Simulation summary

| compound | case | theory | remark | segregation energy relative to a substitutional site in bulk Mo (negative = favorable segregation) [eV] |
|---|---|---|---|---|
| Ag-doped Σ9 (114)[1-10] symmetric tilt grain boundary in bcc Mo | Mo substitutional site, 2.1 Å off the boundary plane, 1 solute/0.84 nm² | DFT-r2SCAN | this method missed its lab check | -0.63 |